{"compound": "hexagonal Mg2Sc2O5", "space_group": "#194", "method": "rigid-ion Morse (force field)", "incompressibility [GPa]": 154}